DFT results

InGaZnO4 (P2/m), antisite zinc on the gallium sublattice paired with a hydrogen interstitial (Zn_Ga–H_i), Ga and Zn ordered in rows, charge +1, spin 1/2, about C1 symmetry, nucleus: Zn with 4 O at 1.93 to 1.99 Å, 2.48 Å from the atom with the most spin | DFT-HSE06 | quadrupole coupling eQVzz/h of ⁶⁷Zn -7.32 MHz | field-gradient asymmetry η 0.66 | net spin on the atom (in its Voronoi cell) 0.013 electrons | net s spin on the atom (in its PAW sphere) -0.006 electrons | net p spin on the atom (in its PAW sphere) -0.007 electrons | net d spin on the atom (in its PAW sphere) 0.026 electrons
wurtzite ZnO (P63mc), C on O's site, charge -1, spin 1/2, about C1 symmetry, nucleus: Zn with 1 C at 1.95 Å and 3 O at 1.98 to 2.04 Å, 1.95 Å from the atom with the most spin | DD-PBE0 on HSE06 geometries | quadrupole coupling eQVzz/h of ⁶⁷Zn -21.6 MHz | net spin on the atom (in its Voronoi cell) 0.044 electrons